Computed values

When a neutral vacant Bi site (Vac_Bi) in Ba4BiP (P4/mmm) (supercell size: 24 atoms) is calculated with PBEsol, the N(E) within ~0.4 eV of E_F is 0.884 states/eV per atom. We ran r2SCAN on Mg-site Ga (Ga_Mg) (site 1 of 2) in Mg2HfZrN4 (P2/m) (substituted fraction x = 1/8) and found that its theoretical largest gap near E_F is 1.379 eV and its theoretical HOMO-LUMO gap is 0.000 eV. We ran r2SCAN on the (010) surface of Rb3Li2I5 (Immm) (6.1 Å film) and found that its surface energy γ is 0.10 J/m2. When ordered CuTe0.5Se1.5 (Cc) is calculated with PET-OMat-S (machine-learned potential) (remark: without LO-TO splitting), the maximum zone-center phonon frequency (no LO-TO splitting) is 200 1/cm. When Zn-site Zr (Zr_Zn) in chalcopyrite zinc tin diarsenide (substituted fraction x = 1/8) is calculated with LDA, the theoretical HOMO-LUMO gap is 0.000 eV. When Hf3Rh2PdAl3(10-10) (P-62m) (slab thickness = 6.2 Å) is calculated with BEEF-vdW, the electron work function is 4.15 eV. We ran PBEsol on Al-site Zn (Zn_Al) in In3GaAl2N6 (C2) (substituted fraction x = 1/8) and found that its ΔE_sub is 4.19 eV. When the (0001) surface of CsNa2Bi (P-3m1) (11.4 Å film) is calculated with LDA, the E_vac − E_VBM is 1.83 eV. We ran PBEsol on the (100) surface of MgTi2Pt2 (P4/mbm) (7.5 Å film) and found that its N(E) within ~0.2 eV of E_F is 1.430 states/eV per atom. When a neutral In antisite on the Zn site (In_Zn) in Au2Zn2In (P4/mbm) (supercell size: 30 atoms) is calculated with r2SCAN, the N(E) within ~0.4 eV of E_F is 0.302 states/eV per atom. When K2TlAsCl6 (R3) is calculated with r2SCAN, the lattice parameter a is 7.547 Å and the lattice parameter c is 19.07 Å. When Sn substituting for Si in ScCu2Si (Cmcm) (1 in 8) is calculated with vdW-DF2, the N(E) within ~0.4 eV of E_F is 0.461 states/eV per atom. When PdNi2Si4 (R-3m) is calculated with N12 (remark: doubtful: it includes the strain energy of another functional's geometry), the E_form is -0.51 eV per atom. When Co substituting for Ni in ZrNi2Si2 (I4/mmm) (1 in 10) is calculated with PBEsol, the N(E) within ~0.4 eV of E_F is 0.626 states/eV per atom, the spin polarisation in the vicinity of the Fermi level is -0.55 %, the net spin magnetic moment per cell is 0.264 μ_B and the maximum site-projected spin moment is 0.129 μ_B. We ran PBEsol on the (100) surface of Sr2Pd2Al (Fdd2) (10.2 Å film) and found that its electron work function is 2.98 eV. When the (100) surface of SrMgPt2Sn (I-4m2) (8.7 Å film) is calculated with HSE06, the electron work function is 3.60 eV. When Ti3Ir2Pd(101) (P4/mmm) (slab thickness = 11.1 Å) is calculated with r2SCAN, the surface energy γ is 2.38 J/m2. We ran LDA on cobalt metal(0001) (R-3m) (slab thickness = 14.7 Å) and found that its N(E) within ~0.2 eV of E_F is 1.155 states/eV per atom and its maximum site-projected spin moment is 1.865 μ_B. We ran HISS on Sr-site K (K_Sr) in strontium tungsten oxide (C2/c) (substituted fraction x = 1/4) and found that its theoretical largest gap near E_F is 5.481 eV, its theoretical HOMO-LUMO gap is 0.558 eV, its net spin magnetic moment per cell is 1 μ_B and its maximum site-projected spin moment is 0.400 μ_B. When Sn-site Sb (Sb_Sn) in TiSnPt2Se8 (P3m1) (substituted fraction x = 1/4) is calculated with rVV10, the N(E) within ~0.4 eV of E_F is 0.338 states/eV per atom. When In-site Pb (Pb_In) (next to 2 In and 8 Sb) in In6AsSb5 (P4mm) (substituted fraction x = 1/12) is calculated with PET-MAD-S 1.6 (machine-learned potential), the ΔE_sub is 0.01 eV. We ran LDA on W substituting for Hf in HfO2 (Pca21) (1 in 8) (remark: doubtful: it includes the strain energy of another functional's geometry) and found that its ΔE_sub is 6.52 eV. We ran vdW-DF-C09 on a neutral vacant S site (Vac_S) (site 1 of 7) in Hf3ZrS7Se (Pm) (24-site supercell, all Δμ = 0 relative to the elemental phases) (remark: doubtful: it includes the strain energy of another functional's geometry) and found that its energy of formation is 4.66 eV. We ran vdW-DF2 on SrPdP (Amm2) and found that its cell volume per atom is 24.0 Å^3/atom. We ran r2SCAN on a neutral vacant Ga site (Vac_Ga) (site 1 of 2) in MgGa2Se2Te2 (P1) (supercell size: 35 atoms) and found that its net spin magnetic moment per cell is 1 μ_B and its maximum site-projected spin moment is 0.317 μ_B. We ran LDA on GeC7 (Cm) and found that its theoretical VBM–CBM gap is 1.15 eV. When La4RuCu3 (Pmm2) is calculated with r²SCAN+SOC, the N(E) within ~0.4 eV of E_F is 0.798 states/eV per atom. We ran r2SCAN on the (110) surface of rutile VO2 (P42/mnm) (12.8 Å film) and found that its theoretical VBM–CBM gap is 0.00 eV. In experiments on bulk VO2 (monoclinic M1, P21/c), the optical gap is 0.6 eV (insulating phase). We ran r²SCAN+SOC on a neutral Al antisite on the Au site (Al_Au) in BaAuAl2Ge (I4mm) (supercell size: 25 atoms) and found that its N(E) within ~0.4 eV of E_F is 0.281 states/eV per atom. When barium metatitanate(001) (C2/m) (slab thickness = 18.1 Å) is calculated with r²SCAN+D3(BJ)-ATM, the E_vac − E_VBM is 6.35 eV. When a sheet of InGa5Te4S2 (Cm) (2L) is calculated with HISS, the electron band mass is 0.31 m_e. We ran PBEsol on the (100) surface of TiNiGeSi (Pmn21) (5.8 Å film) and found that its N(E) within ~0.2 eV of E_F is 0.775 states/eV per atom.